Simulation summary

Hf2IrSi2 (P4/mbm)
functional: MACE-MPA-0 (machine-learned potential)
volume: 16.1 Å^3/atom